Simulation summary

[rev-vdW-DF2//r2SCAN+rVV10] rearranged configuration of clean monoclinic HfO2(001) after F-for-O substitution (5.7 O nm⁻², 2 F per O), reaction O(surface) + F2(g) → 2 F(surface) + 1/2 O2(g), surface unit cell of 1.05 nm² (remark: not checked against measurements): mean energy change of the reaction on going from zero to this coverage = -5.17 eV
[rev-vdW-DF2//r2SCAN+rVV10] F adsorbed on clean Si(100)-p(2×2) with tilted dimers, 1.7 atoms/nm², reaction HF(g) → F(surface) + 1/2 H2(g), surface unit cell of 1.18 nm² (remark: r2SCAN+rVV10 missed its lab check on metals): mean energy change of the reaction on going from zero to this coverage = -1.88 eV
[RPBE//r2SCAN+rVV10] α-cristobalite SiO2(101) hydroxylated with 4.9 single silanols per nm², with Cl in place of 1.2 OH per nm², reaction OH(surface) + HCl(g) → Cl(surface) + H2O(g), surface unit cell of 1.63 nm² (remark: not checked against measurements): mean energy change of the reaction on going from zero to this coverage = 0.14 eV, mean reaction energy between 0.6 nm⁻² and this coverage = 0.15 eV
[RPBE//r2SCAN+rVV10] Al(110) slab, initially bare, with O surface coverage of 13.3 atoms per square nanometre, reaction H2O(g) → O(surface) + H2(g), surface unit cell of 0.90 nm² (remark: r2SCAN+rVV10 missed its lab check; a rebuilt layer, which a real surface needn't reach): mean energy change of the reaction on going from zero to this coverage = -1.89 eV
[rev-vdW-DF2//r2SCAN+rVV10] Cu(111) slab, initially bare, with F surface coverage of 13.7 atoms per square nanometre, reaction 1/2 F2(g) → F(surface), surface unit cell of 0.66 nm² (remark: r2SCAN+rVV10 missed its lab check; a rebuilt layer, which a real surface needn't reach): mean energy change of the reaction on going from zero to this coverage = -2.60 eV, mean reaction energy between 9.1 nm⁻² and this coverage = -2.35 eV
[HSE06//r2SCAN+rVV10] initially pristine (10-10) surface of β-Si3N4 in which 4.5 nitrogen atoms per nm² have each been exchanged for 3 Cl, reaction N(surface) + 3/2 Cl2(g) → 3 Cl(surface) + 1/2 N2(g), surface unit cell of 1.32 nm² (remark: not checked against measurements; a rebuilt layer, which a real surface needn't reach): mean energy change of the reaction on going from zero to this coverage = -5.75 eV
[rev-vdW-DF2//r2SCAN+rVV10] O adsorbed on clean Ge(100)-p(2×2) with tilted dimers, 0.8 atoms/nm², reaction O(g) → O(surface), surface unit cell of 1.28 nm² (remark: r2SCAN+rVV10 missed its lab check on metals; a rebuilt layer, which a real surface needn't reach): mean energy change of the reaction on going from zero to this coverage = -5.53 eV